First-principles data

PBE gives SnO2 (P3121) (+0.5% biaxial strain in the (10-10) plane) a total energy per atom referenced to zero strain of 0.069 meV/atom and an average in-plane stress (σ_xx + σ_yy)/2 (tensile > 0) of 0.155 GPa.

HSE06 predicts that a sheet of MgCaCl4 has a CBM depth below vacuum of 2.29 eV.

PBEsol gives AgNb3 (P2/m, no. 10) a V/N of 17.2 A^3/atom.

SevenNet-0 (machine-learned potential) gives O6Pb2TiZr (P4/mmm, no. 123) a K_0 of 164 GPa. Experiment gives PbZr0.5Ti0.5O3 (alloy) a bulk modulus of 76 GPa (ceramic, sample possibly porous).

r2SCAN gives SrAl2HfO6 (I-42m) a calculated electronic band gap of 3.71 eV.

SevenNet-l3i5 (machine-learned potential) predicts that Ba2CdHgO4 (P4/mmm, no. 123) (remark: without LO-TO splitting) has a highest optical phonon frequency at Γ of 576 cm^-1.

PBEsol predicts that CGe2 (P3m1, no. 156) has a unit-cell parameter a of 3.232 Å, a lattice parameter c of 19.79 Å, a density ρ of 5.833 g/cm³ and a shortest bond length from Ge to its first coordination sphere of 1.980 Å.

PBE gives Ga3InN3Sb (Pmm2, no. 25) a near-Fermi-level density of states (DOS, window half-width ≈ 0.2 eV) of 0.130 states/eV per atom.

HSE06@PBE predicts that MgO4SiZn (C2/m, no. 12) (under uniaxial strain of -3% in the [010] direction, other dimensions fixed) has a calculated E_g^dir of 5.554 eV.

PBEsol gives TiCo (P-6m2) (remark: doubtful) a lattice parameter c of 3.790 Å.

PBE+D3(BJ) predicts that GeS2SnTe2 (Pm, no. 6) (under an applied pressure of 4.5 GPa) has a near-Fermi-level density of states (DOS, window half-width ≈ 0.2 eV) of 0.426 states/eV per atom.

PBE+D3(BJ) gives Cu a K_0 of 158 GPa. In the lab, it shows a bulk modulus of 137 GPa (fcc).

PBEsol predicts that ordered CdSe0.25Te0.75 (I-42m, no. 121) (at the lattice parameters of Hg4SeTe3) has a hole effective mass m_h* harmonically averaged over directions of 0.128 m0.

PBE gives AlGa2InO6 (R3, no. 146) a static k value of 15.1.

HSE06 gives MoO6Sr2Ti (I4/m, no. 87) a calculated electronic band gap of 0.00 eV.

r2SCAN predicts that L12 Al3Lu (Pm-3m, no. 221) (at the lattice parameters of LuGa3) (remark: doubtful) has an average electron speed at the Fermi level of 8.160 10⁵ m/s.

PET-MAD-S 1.6 (machine-learned potential) gives Al2As3Ga (I-4m2, no. 119) (under uniaxial strain of +2% in the [001] direction, other dimensions fixed) (remark: without LO-TO splitting) a highest optical phonon frequency at Γ of 383 cm^-1.

SevenNet-0 (machine-learned potential) gives Cd2GeSiO6 (R3) a V/N of 11.3 A^3/atom.

SevenNet-0 (machine-learned potential) predicts that KAsO2 (R-3m) has a min. optical phonon freq. at Γ (imag. as negative) of -301.4 cm^-1.

LDA predicts that β-brass (CuZn) (Pm-3m) (remark: doubtful: it includes the strain energy of another functional's geometry) has an energy relative to the CuPt-type phase of -36.31 meV/atom.

AM05 gives Co5Cu3 (P-6m2, no. 187) (biaxially strained by +2.4% in the (0001) plane, cell otherwise fixed) a magnetization M of 1.06 μ_B/atom.

PBEsol+D3 gives I5Pb2Rb (I4/mcm, no. 140) a V/N of 37.4 A^3/atom.

AM05 gives Al2GaSb3 (Imm2, no. 44) (uniaxial [010] strain of +2%) a calculated electronic band gap of 0.64 eV.

PBEsol gives CoFe2Ni4Pd (Pmmm, no. 47) (uniaxial [010] strain of -1.5%) a magnetization M of 1.29 μ_B/atom.